Simulation summary

| Crystal | System | Theory | Remark | EB(C 1s) (adsorbate-free surface E_vac = 0, calibrated to one experimental line) [eV] |
|---|---|---|---|---|
| clean monoclinic HfO2(-111) slab | C atom (bonded to H, C and 2 Co) of intact adsorbed dicobalt hexacarbonyl tert-butylacetylene, adsorption density 0.76 nm⁻² | r2SCAN ΔSCF on r2SCAN+rVV10 geometries | its lab check passed, but had no case like this; at best metastable, as a reacted form is lower | 288.89 |
| α-cristobalite SiO2(101) with 4.9 single silanols per nm² | C atom (bonded to H, 2 C and Ga; one of 3 alike) of intact adsorbed Ga(iPr)3, coverage 0.61 per nm² | r2SCAN ΔSCF on r2SCAN+rVV10 geometries | its lab check passed, but had no case like this | 288.78 |